Computed values

protonolysis channel of the gas-phase RhCl(PF3)2 + CH3CH(CH3)OH reaction leading to Rh(CH3CH(CH3)O)(PF3)2 + HCl | PW6B95-D3(BJ)//ωB97X-D3(BJ) (remark: the same calculation in ωB97M-V missed its lab check on transition metals' reaction enthalpies) | reaction enthalpy at 298 K: 76.4 kJ/mol
Si-N bond scission by aqueous H3PO4 in Si(NH2)2(OH)-NHSiH3 (a model cluster for Si3N4), plus 6 explicit H2O, etchant conc. 1 M, proceeding associatively | LC-ωPBE-D3(BJ)/SMD//B3LYP-D4 (remark: this method missed its lab check; the change with temperature is unreliable; probably overstates the barrier, as another protonated group would leave first; another path, with a much lower barrier, may be taken instead; ωB97M-V's Si-N barriers are far below those from measured etch rates) | log10 of the Eyring rate per bond in s⁻¹ (80 °C, 1 mol/L of etchant): 6.5 | log10 of the Eyring rate per bond in s⁻¹ (160 °C, 1 mol/L of etchant): 7.9